Computed values

According to r2SCAN+U, NaCeCdCl₆ (space group No. 163) has a mean Bader effective charge Q_B of Na of 0.90 e, a mean Bader effective charge Q_B of Ce of 2.11 e, a mean Bader effective charge Q_B of Cd of 1.23 e and a mean Bader effective charge Q_B of Cl of -0.71 e.
At the r²SCAN level, Sc2MgHg (space group Fm-3m) shows a σ_abs/V for a small spherical nanoparticle in water at λ = 400–700 nm of 19 μm²/μm³ and a σ_abs/V for a small spherical nanoparticle in water at λ = 700–1350 nm of 7.5 μm²/μm³.
At the r²SCAN level, CrNi₂Rh₃ (space group No. 65) shows a Cr 3d PDOS at E_F (states/eV/Cr atom) of 0.88, a Ni 3d PDOS at E_F (states/eV/Ni atom) of 1.04 and a Rh 4d PDOS at E_F (states/eV/Rh atom) of 0.80.
At the r2SCAN shifted to the HSE06 gap level, Cs₂TiSnO₄ (space group No. 59) shows a photon energy hν at the 1 per micron onset of direct absorption of 3.89 eV, a calculated absorption onset relative to the band gap of 0.09 eV, a photon energy hν at the 10 per micron onset of direct absorption of 4.17 eV, an α at 589 nm (direct transitions only) of 0.00 per μm and a limiting efficiency of a 0.5-micrometre-thick solar cell based on the direct absorption spectrum of 0.1 %.
According to r²SCAN, Y2CuAl (space group P4/mmm) has a real part of the relative permittivity at 633 nm of 0.32 and an imaginary relative permittivity (2nk) at 633 nm of 21.
According to r²SCAN, La2CdIn5 (space group I4/mmm) has a d_NN(Cd–In) of 3.36 Å, an In–In nearest-neighbor distance of 3.36 Å and a d_NN(La–In) of 3.36 Å.
According to r²SCAN, Ca2RuPt3Si4 (space group P-4m2) has a density of states at the Fermi level with spin-orbit coupling of 0.40 per eV per atom and a binding energy per atom relative to free atoms (SOC included) of 5.42 eV atom⁻¹.
At the r2SCAN+rVV10 level, LaSnBi3 (space group Pbcm) shows a principal EFG component V_zz at the La site of -1.79 ×10²¹ V/m², an EFG asymmetry (La) of 0.87, a magnitude of the La quadrupole coupling constant of 8.91 MHz, a highest NQR transition frequency for La of 1.76 MHz, a principal EFG component V_zz at the Sn site of -7.31 ×10²¹ V/m² and an EFG asymmetry (Sn) of 0.88.
According to r2SCAN shifted to the HSE06 gap, LaY₅N₆ (space group No. 12) has a refractive index (589 nm, 8° from c) of 2.92, a refractive index (589 nm, nearly ⊥ bc plane) of 2.93 and a refractive index at 589 nm for light polarized along b of 2.99.
At the r²SCAN level, Y4PtAl3 (space group Pmm2) shows a C44 of 51.1 GPa, a C55 of 28.5 GPa and a C66 of 69.0 GPa.
According to r²SCAN, Ba₃Ca₂Ge₂N₆ (space group No. 15) has a d_NN(Ge–N) of 1.85 Å, a d_NN(Ca–N) of 2.33 Å and a d_NN(Ba–N) of 2.59 Å.
According to r²SCAN, PmBiPa₂O₈ (space group No. 47) has a formation energy from the elements of -3.39 eV atom⁻¹.